Calculated properties

r2SCAN, with independent particles run on alpha-Zr finished: Im(ñ) of the film at 193 nm = 2.12, film refractive index at 193 nm = 0.71
r2SCAN, with independent particles run on CaPr2Sn2 (P4/mbm) finished: Im(ñ) of the film at 193 nm = 2.04, film refractive index at 193 nm = 0.97, thickness for OD 3 at 193 nm = 55 nm
r2SCAN, with independent particles run on PrAu2In4 (Pnma) finished: Im(ñ) of the film at 193 nm = 1.76, film refractive index at 193 nm = 0.92
r2SCAN, with independent particles run on HfMn2 (P63/mmc) finished: Im(ñ) of the film at 193 nm = 2.01, film refractive index at 193 nm = 1.30, thickness for OD 3 at 193 nm = 55 nm
r2SCAN with the gap of HSE06, with independent particles run on Ba2NiTeO6 (R-3m) finished: Im(ñ) of the film at 193 nm = 0.39, film refractive index at 193 nm = 2.17, thickness for OD 3 at 193 nm = 268 nm
r2SCAN+rVV10, with independent particles run on Nb5Ge3 (P6_3/mcm) finished: Im(ñ) of the film at 193 nm = 2.34, film refractive index at 193 nm = 2.13, thickness for OD 3 at 193 nm = 45 nm
r2SCAN+rVV10, with independent particles run on BiSn4Te3 (I4/mmm) finished: Im(ñ) of the film at 193 nm = 1.86, film refractive index at 193 nm = 1.51, thickness for OD 3 at 193 nm = 59 nm
r2SCAN, with independent particles run on Pt3Bi2Se2 (I2_13) finished: Im(ñ) of the film at 193 nm = 1.89, film refractive index at 193 nm = 1.51, thickness for OD 3 at 193 nm = 58 nm